When Th5Ge4Te [Immm] is calculated with r2SCAN+rVV10, the ω_p,a is 3.20 eV, the plasma frequency ω_p along b is 3.70 eV, the unscreened plasma frequency along c is 2.35 eV and the largest principal value of the plasma frequency tensor is 3.70 eV.